{"compound": "YLuSiGeO7", "space_group": "P1", "method": "DFT-r2SCAN", "energy of mixing ΔE_mix (reference states: YLuGe2O7 and YLuSi2O7, both in space group C2) [meV atom⁻¹]": 6.463}